First-principles data

DFT-PBEsol predicts that the Al₈Rh (100) surface (space group I4/mmm) (16.8 Å film) has a vacuum work function of 4.00 eV. DFT-PBEsol gives the (110) surface of Zr3TaSi2 (space group Fmm2) (4.5 Å film) a vacuum work function of 3.75 eV. optPBE-vdW predicts that a thin (100)-oriented layer of GaPt₂Sc₂ (about 8 Å thick (on the ordered crystal's own axes), with Al for the outermost Ga) has a vacuum work function of 4.37 eV. DFT-r2SCAN gives the AlLa₂Si (110) surface (space group P2₁/m) (10.0 Å film) a vacuum work function of 2.68 eV. DFT-PBEsol predicts that the Zn₄Th (100) surface (space group I4/mmm) (6.3 Å film) has a vacuum work function of 4.09 eV. r2SCAN+SOC predicts that the NiAs-type cobalt monoantimonide (11-20) surface (3.8 Å film) has a vacuum work function of 4.63 eV. TASK gives the GaPdLa₂ (110) surface (space group P4/mmm) (10.3 Å film) a vacuum work function of 2.03 eV. BEEF-vdW predicts that the CuSr₂O₂ClI (100) surface (space group I4mm) (4.0 Å film) has a vacuum work function of 5.55 eV. WC predicts that a (10-10) film of TiTaAl (about 8 Å thick) has a vacuum work function of 3.95 eV. r2SCAN+D3(BJ)+SOC gives the (110) surface of Y3Ru2Au (space group P4/mmm) (4.8 Å film) a vacuum work function of 2.87 eV. DFT-PBEsol predicts that the SnPdS (010) surface (space group Pca2₁) (18.3 Å film) has a vacuum work function of 4.14 eV. r2SCAN+D3(BJ) predicts that the Al₃AgSc₃Ge₂ (10-10) surface (space group P-62m) (11.7 Å film) has a vacuum work function of 3.31 eV. BEEF-vdW predicts that the (100) surface of HfPtPd2 (space group I4/mmm) (4.0 Å film) has a vacuum work function of 4.67 eV. r2SCAN+SOC gives the (10-10) surface of Ti6PtTe2 (space group P-62m) (6.2 Å film) a vacuum work function of 3.71 eV. DFT-PBEsol predicts that the Cu₄ScP₂ (11-20) surface (space group R-3m) (3.9 Å film) has a vacuum work function of 4.52 eV. r2SCAN+rVV10 gives the Ag₄Au₃ (001) surface (space group C2/m) (12.5 Å film) a vacuum work function of 4.49 eV.